| Crystal | System | Method | Result |
|---|---|---|---|
| second transition state in the aqueous oxidation of the Si-H bond of SiH2(GeH3)-H (a cluster model of SiGe) by HO2⁻ | 3 further explicit waters, etchant at 1 mol/L, multistep oxidation; at this point: H-O forms, Si-H breaks, O-O breaks and H transfer | B3LYP-D4/C-PCM | distance between the central Si and the leaving H 1.624 angstrom; imaginary frequency magnitude 675 1/cm |
| gaseous SiHMe2 | name: hydridodimethylsilicon | ωB97X-D3(BJ) | distance from the silicon centre to a ligand hydrogen atom 1.493 angstrom; distance from the silicon centre to a ligand carbon atom 1.880 angstrom; angle subtended at Si by two C atoms 111 degrees; C-Si-H bond angle 110 degrees |
| oxidative-addition intermediate in the homogeneous gas reaction between RhCl(PF3) and SiH4 that produces RhH(SiH3)Cl(PF3) | spin multiplicity 3, containing both old and new bonds | ωB97X-D3(BJ) | length of the Si–H bond that is cleaved in the reaction 1.56 angstrom; Si–H Mayer BO (bond cleaved in the reaction) 0.72; distance between the Rh and Si atoms that become bonded in the reaction 2.38 angstrom; Rh-Si MBO (bond formed on reaction) 0.58; distance between the Rh and H atoms that become bonded in the reaction 1.90 angstrom; Rh-H MBO (bond formed on reaction) 0.27 |
| the gas-phase abstraction SiH2Cl2 + CH3 → SiHCl2 + CH4 | - | ωB97X-D3(BJ) | reacting Si-H bond length in reactant 1 1.47 angstrom; Mayer bond order of the reacting Si-H bond in the first reactant 0.94; Hirshfeld charge of Si in the first reactant 0.35 e |